Computed values

[DFT-r2SCAN] AgCuCdSiTe4 (I-4): Frohlich mass (hole) = 0.40 m_0, Frohlich mass (electron) = 0.091 m_0